Simulation summary

r2SCAN gives Rb3VO4 (I-42m) a lowest optical-branch frequency at the BZ center (negative for an imaginary mode) of 15.41 cm^-1, a direction-averaged optical dielectric constant of 2.555, a n_∞ (orientational average) of 1.598 and an optical birefringence (extraordinary minus ordinary) of 0.000.